{"compound": "hexagonal Ni3GeTe2", "space_group": "P6_3/mmc", "method": "LDA", "remark": "doubtful: it includes the strain energy of another functional's geometry", "formation enthalpy [eV per atom]": -0.31}
{"compound": "Ta2Ti3C5", "space_group": "Immm", "method": "BEEF-vdW", "remark": "doubtful: it includes the strain energy of another functional's geometry", "formation enthalpy [eV per atom]": -0.84}
{"compound": "hexagonal ScPdSi", "space_group": "P-6m2", "method": "r²SCAN+SOC", "formation enthalpy [eV per atom]": -0.98}
{"compound": "monoclinic AlNbO4", "space_group": "C2/c", "method": "GGA-PBEsol", "formation enthalpy [eV per atom]": -2.90}
{"compound": "tetragonal Au4GaSnSb2", "space_group": "I4/mmm", "method": "GGA-PBEsol", "formation enthalpy [eV per atom]": -0.08}
{"compound": "orthorhombic HfV2P", "space_group": "Cmcm", "method": "HSE", "remark": "doubtful: it includes the strain energy of another functional's geometry", "formation enthalpy [eV per atom]": -0.95}
{"compound": "SrSiAs2", "space_group": "I-42d", "method": "MS2", "remark": "doubtful: it includes the strain energy of another functional's geometry", "formation enthalpy [eV per atom]": -0.64}
{"compound": "orthorhombic HfWSi", "space_group": "Pnma", "method": "PET-MAD-S 1.6 (machine-learned potential)", "formation enthalpy [eV per atom]": -0.67}
{"compound": "tetragonal Ba4Pt4In2SnPbGe8", "space_group": "I4mm", "method": "HSE", "formation enthalpy [eV per atom]": -0.65}
{"compound": "TaNb2W3", "space_group": "P4/mmm", "method": "PET-OMat-S (machine-learned potential)", "formation enthalpy [eV per atom]": -0.04}
{"compound": "monoclinic Al3GaSe2S2", "space_group": "Cm", "method": "rev-vdW-DF2", "formation enthalpy [eV per atom]": -0.77}
{"compound": "trigonal Cu4Zn3Al2", "space_group": "P-3m1", "method": "r²SCAN", "formation enthalpy [eV per atom]": -0.14}